First-principles data

Crystal & System & Functional & d_min(O–Mo), adsorbate O to surface Mo [Å] & Intra-adsorbate O–H bond length [Å] \\
\hline
OH adsorbed on Mo(110) precovered with 2.3 (EtCp) per nm² & 1.75 nm² cell & rev-vdW-DF2 & 2.14 & 0.98 \\